Crystal  Case  Functional  Remark  ¹⁷O quadrupole coupling constant (C_Q) [MHz]  EFG tensor asymmetry
InGaZnO$_{4}$ with an amorphous structure  O atom (bonded to 2 In and 2 Zn; 3.67 Å from the defect) at interstitial H (charge -1; as H on metal; nearest metals Zn at 1.7 Å, In at 1.8 Å, Zn at 2.8 Å, In at 2.8 Å and Ga at 2.9 Å)  r2SCAN  such values missed their lab check; a learned potential made the glass; usually not the lowest form at this charge  -3.06  0.65